DFT results

When the gas-phase reaction Co(dmap)3 → Co(dmap)2 + dmap (dmap: 1-dimethylamino-2-propoxo) is calculated with r2SCAN-D4//PBE0-D3(BJ) (remark: not checked against measurements; a ground state's spin is unsure), the bond dissociation enthalpy at 298 K is 156.9 kJ/mol.
When a Si atom (bonded to 4 O at 1.60 to 1.63 Å; 5.5 Å into the amorphous SiO2 from the electrode's outer plane) in a stack of amorphous SiO₂ capacitor with Ru(0001) electrodes and 1.1 excess O atoms per nm² is calculated with DFT (r2SCAN) (remark: one small model of the interface), the Bader charge of Si (ground state) is 3.36 e and the gain of electrons on the atom with a core hole (in the bands within about 1 eV of the Fermi level) is 0.00.
When the hydrolytic splitting of the Ge–Ge bond of the Ge model cluster Ge(GeH₃)(OH)₂-GeH₃ in water with the help of NH₃ (3 extra explicit H2O, [etchant] = 1 M, associative pathway) is calculated with ωB97M-V/SMD//B3LYP-D4 (remark: this method missed its lab check; ωB97M-V's barriers for Ge and SiGe are far above those from measured etch rates), the gas-phase electronic part of the Gibbs energy barrier at 25 °C is 65.0 kJ/mol, the continuum solvation part of the Gibbs energy barrier at 25 °C is -15.5 kJ/mol, the zero-point part of the Gibbs energy barrier at 25 °C is -1.9 kJ/mol, the thermal enthalpy part of the Gibbs energy barrier at 25 °C is -3.5 kJ/mol and the entropic (-TΔS) part of the Gibbs energy barrier at 25 °C is 61.6 kJ/mol.
When the thermal ALD process for NbSi₂ with NbF₅ as the first precursor and SiH₂I₂ as the second reactant on Si-terminated NbSi₂(101̄2) (doses: 10 Pa for 2 s then 100 Pa for 10 s, with 5 s purges) is calculated with a mean-field microkinetic model on rev-vdW-DF2 (worse than guessing on published processes) (remark: this model missed its lab check; depends on steps whose barriers are unknown; some by-products' volatility is assumed; saturation is unsure, as dense layers rebuild the surface; rests on which adsorbates are assumed to crowd each other; by-products leave only because the model's crowding weakens their binding; a dose's limit may be the assumed depth at some temperatures), the lowest temperature of the ALD window (scanned from 50 to 400 °C) is 225 °C and the highest temperature of the ALD window (scanned from 50 to 400 °C) is 400 °C.
When an inhibitor layer of bis(dimethylamino)dimethylsilane (bound by SiMe2(NMe2)2 + H* → SiC4H12N* + C2H7N) on amorphous Ta2O5 with 4.7 OH per nm² (1.27 nm² cell) is calculated with ωB97M-V//r2SCAN+rVV10 (remark: r2SCAN+rVV10 missed its lab check on layers' densities and losses; one patch of a glass that a learned potential made; the slab has a lower form), the saturation coverage (until sites run out or further molecules gain over 1.0 eV less than the first) is 3.1 molecules per nm².
We ran r2SCAN on an unrelaxed geometry taken from a crystal on gaseous Ni(C8H16N3S2)2 (C8H16N3S2 has SMILES CCN(CC)C([S-])=NC(=S)N(C)C) (from the crystal with space group P21/c, 2 formula units per primitive cell) and found that its energy of the S = 1 state relative to the S = 0 state is 104 kJ/mol.
We ran r2SCAN + transition-state theory on oxygen vacancy (V_O) in amorphous InGaZnO₄ quenched at 3 K/ps (model 3 (168 atoms/cell)) (remark: a learned potential made the glass; not checked against measurements) and found that its log10 of the defect's diffusivity in cm²/s (charge +2, at 100 °C) is -17.7, its log10 of the defect's diffusivity in cm²/s (charge +2, at 200 °C) is -14.3, its log10 of the defect's diffusivity in cm²/s (charge +2, at 300 °C) is -12.2 and its log10 of the defect's diffusivity in cm²/s (charge +2, at 400 °C) is -10.6.
When Mn_Hf in monoclinic HfO₂ (charge 0, spin 3/2, about C1 symmetry, nucleus: O with 1 Mn at 1.84 Å and 2 Hf at 2.09 to 2.15 Å, 1.84 Å from the atom with the most spin) is calculated with hybrid DFT (HSE06), the isotropic ¹⁷O hyperfine coupling a is 1.28 MHz, the axial ¹⁷O hyperfine coupling b (A∥ = a + 2b) is 5.12 MHz, the quadrupole coupling eQVzz/h of ¹⁷O is -5.13 MHz, the field-gradient asymmetry η is 0.32, the net spin on the atom (in its Voronoi cell) is 0.009 electrons and the net s spin on the atom (in its PAW sphere) is -0.001 electrons.
We ran transition-state theory on HSE06-D3(BJ)//r2SCAN+rVV10 on the reaction O-AlMe2* + O3 → O-AlMe(CH2-OOOH)* (oxidant's insertion; following O-H* + AlMe3 → O-AlMe2* + CH4; the grafted Al is bonded to one O and one OH of the surface) on low-cristobalite SiO₂(101) with 4.9 single silanol groups per square nanometre (1.63 nm² simulation cell) (remark: not checked against measurements; a lower path may exist; one determinant describes ozone poorly) and found that its log10 of the rate of crossing the barrier in s⁻¹ (from the gas at 1 Torr, per free site, 100 °C) is -2.6, its log10 of the rate of crossing the barrier in s⁻¹ (from the gas at 1 Torr, per free site, 200 °C) is -1.6, its log10 of the rate of crossing the barrier in s⁻¹ (from the gas at 1 Torr, per free site, 300 °C) is -1.0, its log10 of the rate of crossing the barrier in s⁻¹ (from the gas at 1 Torr, per free site, 400 °C) is -0.5, its log10 of the rate constant of crossing the barrier in s⁻¹ (from the adsorbed state, 100 °C) is 5.1 and its log10 of the rate constant of crossing the barrier in s⁻¹ (from the adsorbed state, 200 °C) is 6.5.
When PH₃(ads) → PH₂(ads) + H(ads) on Si-terminated IrSi(011) (axes b < a < c) is calculated with rev-vdW-DF2 (remark: not checked against measurements), the reaction energy (each species adsorbed separately) is -0.60 eV.
When the aqueous oxidation of the Si-Si bond of SiH3-SiH3 (a cluster model of silicon) by H2O2 with NH3 (stepwise oxidation mechanism, with 3 additional explicit waters, etchant as a preformed complex at 1 M) is calculated with ωB97M-V/SMD//B3LYP-D4 (remark: this method missed its lab check), the electronic energy of the reactant complex relative to the separated reactants is -19.2 kJ/mol, the electronic energy of the first transition state relative to the separated reactants (Si-O forms) is -0.1 kJ/mol, the electronic energy of the intermediate relative to the separated reactants (adduct) is -5.6 kJ/mol, the electronic energy of the second transition state relative to the separated reactants (Si-O forms, Si-Si breaks and O-O breaks) is 32.9 kJ/mol and the electronic energy of the product complex relative to the separated reactants is -535.2 kJ/mol.
When the elementary step acac* + O* → CH₃C(O)CHC(CH₂)O* + OH* on the (321) surface of molybdenum (acac: acetylacetonate) is calculated with harmonic transition-state theory on rev-vdW-DF2 (remark: this method missed its lab check on barriers), the log10 of the forward rate constant in s⁻¹ (200 °C, per site at unit coverages) is 0.3, the log10 of the forward rate constant in s⁻¹ (300 °C, per site at unit coverages) is 2.5, the log10 of the forward rate constant in s⁻¹ (400 °C, per site at unit coverages) is 4.1 and the log10 of the backward rate constant in s⁻¹ (300 °C, per site at unit coverages) is 3.6.
When the complex of MoO₂Br with CH₃Br produced in the gas-phase abstraction reaction between MoO₂Br₂ and CH₃ (total electron spin 1/2) is calculated with ωB97M-V//ωB97X-D3(BJ) (remark: not checked against measurements), the enthalpy at 298 K relative to the separated reactants is -32.1 kJ/mol.
We ran r2SCAN on r2SCAN+rVV10 geometries on N on the O sublattice at the 180° domain boundary on (110) in polar orthorhombic HfO₂ (Pca2_1, No. 29) (with the tetragonal pattern reversed and the polar layers in register, charge -1, defect at (0.25, 0.75, 0.25) of the non-polar parent's cell, 3-fold O site, one defect per 73 Å² of wall, wall moving with oxygen crossing the cation plane) (remark: not checked against measurements; depends on the cell's width; uncorrected for its images' field, which can attract the wall) and found that its barrier for the wall to step through the defect (easier direction) is 0.243 eV, its barrier for the wall to step through the defect (harder direction) is 0.350 eV, its highest overall climb for the wall to pass the defect (easier direction) is 0.370 eV and its highest overall climb for the wall to pass the defect (harder direction) is 0.372 eV.
When solid In(C13H20N2O2)Cl (C13H20N2O2 has SMILES CC([O-])=CC(C)=NCCCN=C(C)C=C(C)[O-]) (P1̄ phase, molecular solid, 4 formula units in each primitive cell) is calculated with rev-vdW-DF2, the mean In-Cl bond length is 2.427 Å, the mean In-O bond length is 2.142 Å, the mean In-N bond length is 2.192 Å, the shortest intermolecular Cl-H contact is 2.47 Å, the shortest intermolecular C-H contact is 2.66 Å and the shortest intermolecular O-H contact is 2.41 Å.
When solid C13H36Si4 (SMILES C[Si](C)(C)C([Si](C)(C)C)([Si](C)(C)C)[Si](C)(C)C) (molecular crystal, space group P213, 4 formula units per primitive cell) is calculated with rev-vdW-DF2 (remark: this method missed its lab check on differences between like compounds; probably too high, as the crystal has no thermal expansion or disorder), the sublimation entropy at 298 K and 1 bar is 201 J/(mol K).
When Ruᵢ in m-ZrO₂ is calculated with DD-RSH-CAM, the distance from the Ru atom to its nearest neighbour, O (charge +5) is 1.88 Å, the distance from the Ru atom to its nearest neighbour, O (charge +4) is 1.89 Å, the distance from the Ru atom to its nearest neighbour, O (charge +3) is 1.98 Å, the distance from the Ru atom to its nearest neighbour, O (charge +2) is 2.03 Å, the distance from the Ru atom to its nearest neighbour, O (charge +1) is 2.05 Å and the distance from the Ru atom to its nearest neighbour, O (charge 0) is 2.07 Å.
We ran r2SCAN ΔSCF on r2SCAN+rVV10 geometries on a surface Ru atom (bonded to 9 Ru, and to I of the adsorbate; level with the adsorbate-free surface's top heavy atom; one of 9 alike) beside reacted TiI4 (split into I3Ti (on Ru) and I (on Ru)) on Ru(0001) (clean surface) (adsorbate coverage of 0.99 per nm²) (remark: its lab check passed, but had no case like this; other products may be lower) and found that its core-level Ru 3d5/2 binding energy (from the Fermi level, calibrated to one measured line) is 279.65 eV, its core-level Ru 3d5/2 binding-energy shift (relative to the substrate's own line) is -0.34 eV, its initial-state part of the Ru 3d5/2 shift (relative to the substrate's own line) is -0.28 eV and its final-state (screening) part of the Ru 3d5/2 shift (relative to the substrate's own line) is -0.06 eV.
We ran CCSD(T)//ωB97X-D3(BJ) on dissociative electron capture by gaseous AsF₂Cl to give AsF₂ + Cl⁻ (remark: not checked against measurements) and found that its thermochemical threshold energy at 0 K is -0.06 eV.
When a Si atom (bonded to 1 H at 1.58 Å, 1 O at 1.63 Å and 2 Si at 2.34 to 2.37 Å; bonded to the added H; 2.4 Å into the Si from the interface) at interstitial H (charge +1; 1.9 Å into the Si from the interface) in a stack of SiO₂ on (001) silicon (model 2) is calculated with PBEsol ΔSCF on HSE06 geometries (remark: atoms' shifts narrowly missed their lab check; one small model of the interface; the frozen core made Si's shifts 12% too large in test molecules), the core-level Si 2p binding-energy shift (relative to the mean line inside the Si without the defect) is 1.68 eV, the initial-state part of the Si 2p shift (relative to the mean line inside the Si without the defect) is 1.49 eV and the final-state (screening) part of the Si 2p shift (relative to the mean line inside the Si without the defect) is 0.19 eV.
When the step along [010] on the (100) surface of Cu in Fm-3m (unreconstructed, one layer high, from the vicinal (701) surface with terraces 12.5 Å wide) is calculated with DFT (PBEsol) (remark: the same calculation in r2SCAN+rVV10 missed its lab check), the step formation energy per period is 308 meV and the step formation energy per length is 86.4 meV/Å.
When the F adatom on the clean buckled-dimer Si(100)-p(2×2) surface (0.85 adsorbates per nm²) is calculated with r2SCAN+rVV10 (remark: this method missed its lab check), the adsorption energy (negative if bound) is -5.67 eV and the adsorption energy (against half a free F2 molecule) is -4.80 eV.
We ran ωB97X-D3(BJ) on gaseous RhClBr2⁻ (quartet, anion of: dibromochlororhodium) (remark: a ground state's spin is unsure) and found that its Rh-Cl distance is 2.335 Å, its Rh-Br distance (center to ligand) is 2.468 Å, its Br-Rh-Br angle is 119 degrees and its Br-Rh-Cl angle is 120 degrees.
We ran DD-PBE0 on HSE06 geometries on Cu_Ga in wurtzite GaN in P6₃mc (charge -1, spin 1/2, about Cs symmetry, nucleus: Ga with 4 N at 1.92 to 1.97 Å, 3.14 Å from the atom with the most spin, mean of 2 alike) (remark: the isotropic part lacks core polarization) and found that its isotropic ⁶⁹Ga hyperfine coupling a is -22.7 MHz and its axial ⁶⁹Ga hyperfine coupling b (A∥ = a + 2b) is 0.70 MHz.